{"formula": "Au1 Ge1", "sg": "P63/mmc", "xc": "r2SCAN", "ratio of absorption cross-section to particle volume for a small sphere suspended in water at wavelengths of 400 to 700 nm [μm²/μm³]": 12, "ratio of absorption cross-section to particle volume for a small sphere suspended in water at wavelengths of 700 to 1350 nm [μm²/μm³]": 2.8}
{"formula": "Pt5 Si1 Sn1", "sg": "P4/mmm", "xc": "r2SCAN", "ratio of absorption cross-section to particle volume for a small sphere suspended in water at wavelengths of 400 to 700 nm [μm²/μm³]": 12, "ratio of absorption cross-section to particle volume for a small sphere suspended in water at wavelengths of 700 to 1350 nm [μm²/μm³]": 2.3}
{"formula": "Nb1 Pd9 Sn2", "sg": "P4/mmm", "xc": "r2SCAN", "ratio of absorption cross-section to particle volume for a small sphere suspended in water at wavelengths of 400 to 700 nm [μm²/μm³]": 12, "ratio of absorption cross-section to particle volume for a small sphere suspended in water at wavelengths of 700 to 1350 nm [μm²/μm³]": 2.7}
{"formula": "Sc6Sn2B", "sg": "Fm-3m", "xc": "r2SCAN", "ratio of absorption cross-section to particle volume for a small sphere suspended in water at wavelengths of 400 to 700 nm [μm²/μm³]": 15, "ratio of absorption cross-section to particle volume for a small sphere suspended in water at wavelengths of 700 to 1350 nm [μm²/μm³]": 5.4}
{"formula": "B2 Pd6 Pt1 Sr3", "sg": "R-3m", "xc": "r2SCAN", "ratio of absorption cross-section to particle volume for a small sphere suspended in water at wavelengths of 400 to 700 nm [μm²/μm³]": 21, "ratio of absorption cross-section to particle volume for a small sphere suspended in water at wavelengths of 700 to 1350 nm [μm²/μm³]": 5.9}
{"formula": "Au2 Cu1 Hf1 Sc2 Zn3", "sg": "Amm2", "xc": "r2SCAN", "ratio of absorption cross-section to particle volume for a small sphere suspended in water at wavelengths of 400 to 700 nm [μm²/μm³]": 19, "ratio of absorption cross-section to particle volume for a small sphere suspended in water at wavelengths of 700 to 1350 nm [μm²/μm³]": 5.1}
{"formula": "Bi1 Ru2 Sc6", "sg": "Immm", "xc": "r2SCAN", "ratio of absorption cross-section to particle volume for a small sphere suspended in water at wavelengths of 400 to 700 nm [μm²/μm³]": 14, "ratio of absorption cross-section to particle volume for a small sphere suspended in water at wavelengths of 700 to 1350 nm [μm²/μm³]": 5.0}
{"formula": "As1 Mn1 Pd6", "sg": "P4/mmm", "xc": "r2SCAN", "ratio of absorption cross-section to particle volume for a small sphere suspended in water at wavelengths of 400 to 700 nm [μm²/μm³]": 12, "ratio of absorption cross-section to particle volume for a small sphere suspended in water at wavelengths of 700 to 1350 nm [μm²/μm³]": 3.9}